Computed values

Q: What does r2SCAN+rVV10 with HSE06 band edges give for Fdd2 Ag2O3(110) on Fd-3m Ge(111)?
A: The valence band offset Ev(Ag2O3) − Ev(Ge) is -1.34 eV and the conduction band offset Ec(Ag2O3) − Ec(Ge) is -0.311 eV.

Task: estimate the r2SCAN+rVV10 with HSE06 band edges result for I4/mmm Ca2ZnN2(001) on I41/a SrZnF4(001).
Answer: valence band offset Ev(Ca2ZnN2) − Ev(SrZnF4) 6.72 eV and conduction band offset Ec(Ca2ZnN2) − Ec(SrZnF4) 0.658 eV

Q: What does r2SCAN+rVV10 give for CaO2H2(0001) [P-3m1] covered by YZn(100) [Pm-3m], coincidence cell 2?
A: The shortest interfacial contact distance is 2.32 angstrom and the interfacial dipole shift is 2.97 eV.

Task: estimate the r2SCAN+rVV10 result for Pm-3m YB6(111) on Im-3m W(111).
Answer: interfacial work of separation 3.44 J/m2, shortest interfacial contact distance 2.07 angstrom and contact potential -0.242 eV

Q: What does r2SCAN+rVV10 give for YGa2(11-20) [P6/mmm] covered by Nb3B4(101) [Immm]?
A: The interfacial work of separation is 3.49 J/m2, the shortest interfacial contact distance is 2.23 angstrom and the contact potential is -0.353 eV.

Q: What does r2SCAN+rVV10 with HSE06 band edges give for the TaSe2/1L WSSe (S side down) junction (remark: this method failed a lab check: a barrier's change between two contacts, against spectra)?
A: The electron barrier height is 1.38 eV and the hole barrier height is 0.549 eV.

Task: estimate the r2SCAN+rVV10 with HSE06 band edges result for ZnS(110) [F-43m] grown on SnO2(100) [P42/mnm].
Answer: valence band offset Ev(ZnS) − Ev(SnO2) 2.15 eV and conduction band offset Ec(ZnS) − Ec(SnO2) 2.70 eV

Q: What does r2SCAN+rVV10 give for Fm-3m ErSb(100) on P42/mnm SnO2(100) (remark: this method failed a lab check: work of separation)?
A: The interfacial work of separation is 1.15 J/m2.